[HSE] wurtzite ZnO alloyed with Be at 33.3% of the cation sites, zero stress, single Zn₃₂Be₁₆O₄₈ SQS, monodomain state (remark: not checked against measurements): stiffness tensor element c11 = 249 GPa, stiffness tensor element c12 = 120 GPa, stiffness tensor element c13 = 105 GPa, stiffness tensor element c33 = 251 GPa, stiffness tensor element c44 = 58 GPa
[rev-vdW-DF2] atomic H adlayer on Si-terminated C54-TiSi₂(111), surface cell area 1.36 nm² (remark: not checked against measurements): integral formation energy per adsorbate at 0.7 nm⁻², referred to gaseous H₂ = -0.26 eV, integral formation energy per adsorbate at 4.4 nm⁻², referred to gaseous H₂ = -0.24 eV
[GGA-PBEsol] Pca2₁ HfO₂ with 6.25% Si on the cation sites, 0 GPa, Hf₃₀Si₂O₆₄ quasirandom supercell, single configuration, single domain, 1-axis on the long axis, 3-axis on the polarization vector as defined from cubic fluorite (remark: not checked against measurements): e33 = -1.84 C/m², e31 = -2.44 C/m², e32 = -1.55 C/m², e15 = -0.59 C/m², e24 = 0.86 C/m²
[HSE06-D3(BJ)//r2SCAN+rVV10] H-covered GaN(0001)-2×2 with N adatoms, neutral S atom on N's site, 1.05 nm² cell (remark: r2SCAN+rVV10 missed its lab check; may include the trapping of the dopant's carrier; the polar slab has an unscreened field): segregation energy from layer 6 to layer 4, negative if favorable = -0.44 eV
[HSE06 on r2SCAN geometries] Si (Fd-3m) with As on 0.781% of the Si sites (3.9×10²⁰ cm⁻³), periodic array of neutral dopants, at the undoped r2SCAN lattice, no spin-orbit coupling (remark: not checked against measurements): free electrons per dopant = 1, theoretical intrinsic band gap of the host material = 1.143 eV
[r²SCAN] elemental silicon, interstitial germanium (Geᵢ), charge state 0 (remark: such values missed their lab check; one k-point can split like atoms by about 0.3 eV; the frozen core may make Si's shifts 10 to 20% too large): initial-state Si 2p core-level binding energy shift relative to the pristine crystal for an atom 1.2 Å from the defect center = 0.21 eV, initial-state EB(defective) − EB(pristine) for Si 2p, averaged over 2 atoms 2.3 Å from the defect center = 0.45 eV, initial-state Si 2p core-level binding energy shift relative to the pristine crystal for an atom 2.8 Å from the defect center = -0.10 eV, initial-state Si 2p core-level binding energy shift relative to the pristine crystal for an atom 2.9 Å from the defect center = -0.07 eV, initial-state Si 2p core-level binding energy shift relative to the pristine crystal for an atom 3.5 Å from the defect center = 0.28 eV, Si 2p BE(defective) − BE(pristine), initial state only, 2-atom mean for the lower-valued of 2 kinds of site at 3.6 Å from the defect centre = 0.17 eV
[PBE0-D3(BJ)//ωB97X-D3(BJ)] gas-phase dissociative electron attachment e⁻ + Ru(CO)3(NMe3) → Ru(CO)3⁻ + NMe3 (remark: not checked against measurements): thermochemical onset at 0 K = -0.25 eV
[rev-vdW-DF2//r2SCAN+rVV10] uncovered monoclinic ZrO₂ (1̄11), reaction Zr* + NbF5(g) → [1 Nb in Zr's place, with 1 F adsorbed]* + ZrF4(g) at a top Zr atom (originally bonded to 6 O), 1.33 nm² surface cell (remark: not checked against measurements): ΔE_conv = -0.73 eV
[LC-ωPBE-D3(BJ)/SMD//B3LYP-D4] water attack on a SiF₃-CH₂CH₂SiH₃ cluster representing SiC or SiCO with Si–C bond rupture in aqueous medium, pure water, 3 explicit water molecules added, via the associative pathway (remark: this method missed its lab check; the change with temperature is unreliable): log10 of the Eyring rate constant per bond (s⁻¹) in pure water at 80 °C = -9.8, log10 of the Eyring rate constant per bond (s⁻¹) in pure water at 160 °C = -7.3
[PBE0-D3(BJ)] the gas-phase reaction [Pb(NH2)2]2 → 2 Pb(NH2)2 (remark: not checked against measurements): dissociation enthalpy at 298 K = 150.1 kJ mol⁻¹, reaction entropy at a temperature of 298 K and a pressure of 1 bar = 196 J/(mol K)
[r2SCAN+rVV10] monoclinic (P21/c) ZrO2 with Y on 12.5% of the cation sites, Ce on 6.25% of the cation sites and compensating vacancies on 3.12% of the O sites, stress-free, one quasi-random Zr26Y4Ce2O62 cell (remark: not checked against measurements; the polar phase is strongly distorted): energy above the polar orthorhombic phase (Pca2_1) = 9.2 meV per formula unit
[PBEsol + Landauer transport] Cu at the Σ3 (111)[1-10] symmetric tilt grain boundary (coherent twin) in fcc Rh, substituting for Rh, 3.2 solute atoms per nm² (remark: the same calculation in r2SCAN missed its lab check on pure metals' clean boundaries; may not be converged): added area-specific resistance vs. the undoped boundary = 0.136 fΩ m², RA = 0.214 fΩ m², mean probability of electron backscattering at the interface = 32.1 %, Landauer conductance per unit area = 1.498 ×10¹⁵ S/m²
[r2SCAN+rVV10] β-Si₃N₄(0001) with 6.0 surface NH₂ and 6.0 surface NH species per square nanometre, reaction N-H* + Ta(NtBu)(NEt2)3 → N-Ta(NtBu)(NEt2)2* + HNEt2 (first ligand exchange), 1.50 nm² surface cell: ΔE_ZPE of the intrinsic activation barrier (adsorbed state → TS) = -0.10 eV, ΔE_ZPE of the TS with respect to the separated reactants = -0.10 eV, ZPE correction to the adsorption energy of the unreacted adsorbed state = 0.00 eV, zero-point energy correction to the reaction energy from the separated reactants to the separated products = 0.01 eV
[rev-vdW-DF2//r2SCAN+rVV10] amorphous HfO2 with 6.7 OH per nm², inhibitor layer of pentanenitrile (bound by BuCN + H* → C5H10N*), 1.19 nm² cell (remark: r2SCAN+rVV10 missed its lab check on layers' densities and losses; one patch of a glass that a learned potential made; this layer may not form): reaction energy per added molecule from 0 to 0.8 per nm² = -1.19 eV, reaction energy per added molecule from 0.8 to 1.7 per nm² = -1.43 eV, reaction energy per added molecule from 1.7 to 2.5 per nm² = -1.16 eV, reaction energy per added molecule from 2.5 to 3.3 per nm² = -1.16 eV, reaction energy per added molecule from 3.3 to 4.2 per nm² = -0.72 eV
[optB88-vdW//rev-vdW-DF2] cyclo[CH(O)CHCH₂CH₂CHCH]* + * → cyclo[CH(O)CHCH₂CHCHCH]* + H* over Ir(111) (remark: not checked against measurements): reaction energy relative to isolated adsorbed species, without coadsorbate interactions = -0.64 eV
[transition-state theory on RPBE//r2SCAN+rVV10] Nb(110) with 0.8 Cl per nm² on its terrace, etch step *NbCl3 + *Cl → NbCl4(g) (the Nb is an adatom, and takes Cl from the terrace), 1.23 nm² cell (remark: not checked against measurements; a higher saddle may lie on the way; the products lie above the transition state): log10(k/s⁻¹) for barrier crossing at 25 °C = 5.7, log10(k/s⁻¹) for barrier crossing at 250 °C = 8.6, log10(k/s⁻¹) for barrier crossing at 600 °C = 10.2
[r2SCAN on r2SCAN+rVV10 geometries] O(2×1)/Mo(110) with threefold-hollow adsorption at θ_O = 0.5, O atom (bonded to C, and to 2 Mo of the surface) of intact adsorbed HCOOH, coverage = 0.89/nm2 (remark: at best metastable, as a reacted form is lower): Bader effective charge of oxygen in the ground state = -1.26 e, net Bader charge of the core-ionized oxygen atom, core-hole charge included = -0.78 e, increase in the adsorbate's Bader electron population with the core hole (an overestimate of the charge transfer) = 0.65
[r2SCAN ΔSCF] amorphous Ga-Zn-O with Ga:Zn = 1:5, O atom (neighbours Ga at 1.92 Å (which has 5 O), Zn at 1.95 Å (4 O), Zn at 2.02 Å (4 O), Zn at 2.15 Å (5 O)), defect-free, melt-quenched sample 1 (remark: not checked against measurements; a learned potential made the glass): ΔEB(O 1s) with respect to the pristine-film O average = 0.13 eV
[r2SCAN+rVV10] a-SiN:H with 20 at.% H (Si₄₄N₆₂H₂₆ model), reaction Si-N + H2S → Si-SH + H-N of one molecule with one Si-N bond, lowest obtained in a survey of bonds of the same type (remark: barely checked against measurements; the glass is a bond-switching model; probably about 0.2 eV too low, to judge by coupled cluster on molecules; includes a lasting rearrangement of the glass): transition-state energy relative to the gas-phase molecule and pristine glass = 0.15 eV
[r²SCAN] interstitial H in a stack of orthorhombic Hf0.5Zr0.5O2 between W(001) electrodes with 6.0 more O per nm², 8.5 Å from the electrode's outer plane at interface 2, in the orthorhombic Hf0.5Zr0.5O2, 7.5×10¹³ per cm² (remark: one site in one model; only one void was searched; not checked against measurements): ΔEf at the gate-electrode Fermi level, H₂ molecules as reference = 0.98 eV
[r²SCAN] a Si dangling bond (backed by two Si and one O) with added H near the interface of HfO2/nitrided SiO2 on Si(001), 0.4 Å into the Si from interface 1, the upper (001) face of Si against SiO2 (remark: one site in one model; a lower structure may be missing; the same calculation in HSE06 missed its lab check): detachment energy of hydrogen as a free atom, with the charge state staying at 0 = 3.65 eV, binding energy relative to an isolated H atom with the Fermi level at the Si valence band maximum (positive = bound) = 3.64 eV, energy required to remove H as a free atom with EF at the center of the Si bandgap = 3.65 eV, binding energy Eb with respect to a free H atom (EF at the Si CBM, Eb > 0 if bound) = 3.65 eV
[CCSD(T) with measured sublimation enthalpies] reaction of Ru(CH₂CHCHCH₂)(CO)₃(g) with 3/4 CH₃CH(CH₃)OH(g) to form Ru(s), 3/4 CH₃C(CH₂)OH(g), 1/4 CH₂CHCHCH₂(g) and 3 CH₂CO(g): ΔH(298 K) of reaction = 3.82 eV
[ωB97M-V//ωB97X-D3(BJ)] gas-phase dissociative ionization e⁻ + BMe2(NHtBu) → BMe2 + NHtBu⁺ (rearranged) + 2 e⁻ (remark: not checked against measurements): thermochemical onset at 0 K = 10.47 eV
[r2SCAN+rVV10] one palladium atom on an unsupported, defect-free monolayer of 1T-PtSe₂, landing site, 48 atoms in the sheet supercell: E_HOMO − E_vac (atom side) = -5.31 eV, E_LUMO vs. vacuum level on the side with the atom = -4.43 eV
[r2SCAN+rVV10] polar orthorhombic (Pca21) HfO2 with Zr on 25% of the cation sites, with the dopants filling adjacent cation planes in turn, normal to the polar phase's a axis, stress-free, Hf24Zr8O64 cell: average Bader charge per Zr atom = 2.69 e, average Bader charge per Hf atom = 2.73 e, average Bader charge per O atom = -1.36 e
[transition-state theory with Eckart tunneling on PW6B95-D3(BJ)//ωB97X-D3(BJ)] metathesis reaction GeCl₄ + Zn(C₂H₅)₂ → GeCl₃CH₂CH₃ + Zn(C₂H₅)Cl in the gas phase (remark: not checked against measurements): log10(k∞/cm³ molecule⁻¹ s⁻¹) at 100 °C = -23.4, log10(k∞/cm³ molecule⁻¹ s⁻¹) at 200 °C = -21.7, log10(k∞/cm³ molecule⁻¹ s⁻¹) at 300 °C = -20.6, log10(k∞/cm³ molecule⁻¹ s⁻¹) at 400 °C = -19.8
[DD-RSH-CAM] α-aluminum(III) oxide (R3̄c, no. 167), phosphorus dopant on an oxygen site (P_O): distance between P and its nearest neighbor O in the +7 charge state = 1.50 angstrom, P off-site displacement, q = +7 = 2.18 angstrom, distance between P and its nearest neighbor O in the +5 charge state = 1.51 angstrom, P off-site displacement, q = +5 = 1.33 angstrom, distance between P and its nearest neighbor O in the +4 charge state = 1.58 angstrom, P off-site displacement, q = +4 = 1.31 angstrom
[ωB97M-V//r2SCAN+rVV10] (100)-oriented β-ZrF₄ surface, reaction Zr* + 4 F* + 4 SiH4(g) → Zr vacancy + ZrH4(g) + 4 SiH3F(g) at a top Zr atom (originally bonded to 6 F), 1.54 nm² surface cell (remark: r2SCAN+rVV10 missed its lab check on which materials etch): ΔE_overall per atom removed = 8.26 eV
[r2SCAN+rVV10] Ge-doped wurtzite GaN with Ge on 6.25% of cation sites and charge-compensating vacancies on 2.08% of cation sites, cell and ions relaxed to zero stress, single Ga₄₄Ge₃N₄₈ SQS cell: mean Z* of Ga normal to the c axis = 2.64 e, average Born effective charge of Ga along the c axis = 2.78 e, mean Z* of Ge normal to the c axis = 3.12 e, average Born effective charge of Ge along the c axis = 3.22 e, mean Z* of N normal to the c axis = -2.62 e, average Born effective charge of N along the c axis = -2.75 e
[optB88-vdW//r2SCAN+rVV10] clean (110) surface of tungsten, reaction Mo(C6H6)2 → C12H11Mo* + H* (by C-H scission) at a full inhibitor layer of (dimethylamino)trimethylsilane (bound by SiMe3(NMe2) → SiC5H14N* + ½ H2; 2.0 per nm²), 1.48 nm² supercell (remark: not checked against measurements; a structure isn't fully relaxed; the inhibitors move aside, over an unknown barrier): transition-state level, with the zero of energy at the separated reactants = 1.25 eV, inhibitor-induced shift in transition-state energy (inhibited minus uninhibited surface, each at its best site) = 4.11 eV
[HSE06 on r2SCAN geometries] a-InGaZnO₄, In atom (bonded to 6 O; 3.02 Å from the defect) at interstitial H (charge -1; as H on metal; nearest metals Ga at 1.6 Å, Zn at 2.0 Å, Ga at 2.8 Å, In at 3.0 Å and Ga at 3.3 Å) (remark: such values missed their lab check, which had only other elements; a learned potential made the glass; usually not the lowest form at this charge; includes a lasting rearrangement of the glass): ¹¹⁵In NQCC (C_Q) = -221 MHz
[ωB97M-V//ωB97X-D3(BJ)] pre-reactive complex for HfCl₄ + B(OH)(OSiH₃)₂ → Hf(OB(OSiH₃)₂)Cl₃ + HCl (gas phase), singlet; second reactant: a molecular model of boron's hydroxyl; surface modeled: silica (remark: not checked against measurements): enthalpy relative to the separated reactants at 298 K = -63.6 kJ mol⁻¹